| Compound | Method | Energy of the broken-symmetry triplet relative to the quintet [kJ/mol] |
|---|---|---|
| gaseous VBr | ωB97M(2)//PBE0-D3(BJ) | 58.8 |
| gaseous NbI | ωB97M(2)//PBE0-D3(BJ) | 63.4 |
| gaseous VF | ωB97M-V//PBE0-D3(BJ) | 46.1 |